derived from the filling of voids (a learned potential's choice of filling) gives CoGeF<sub>8</sub> (P2<sub>1</sub>/c) a specific capacity Q at full Li insertion of 92 mAh/g.
r²SCAN gives diantimony pentoxide (Ima2) a net spin moment of 0.0 μB per atom.
the learned potential PET-MAD gives BaNa<sub>3</sub>IO<sub>6</sub> (C2) an energy of the lowest-lying other structure found minus that of the crystal (machine-learning interatomic potential at its own optimised geometries) of -123 meV per atom.
PBEsol+DMFT at 600 K, paramagnetic gives TiSBr (Pmmn) a DMFT quasiparticle mass enhancement m*/m<sub>b</sub> of 1.4, a γ per formula unit (DMFT) of 5.1 mJ/(mol K²), a largest instantaneous local magnetic moment along one axis from DMFT of 1.51 Bohr magnetons, a largest dynamically screened local magnetic moment along a single axis in the paramagnetic phase (DMFT) of 0.2 Bohr magnetons and a band gap of the paramagnetic state from DMFT of 0.0 eV.